[HSE06-D3(BJ)//r2SCAN+rVV10 with a CCSD(T) cluster correction] low-cristobalite SiO2(101) with 4.9 OCH3 per square nanometre, etch step (*O)3Si(OCH3) + HF(g) + NH3(g) → (*O)2SiF(OCH3) + *OH + NH3(g) (HF breaking the Si-O back bond, with NH3 as the proton's relay), simulation box with 1.63 nm² in-plane area (remark: not checked against measurements; a better way to the gas may need less): desorption energy of the gas-phase product = 0.48 eV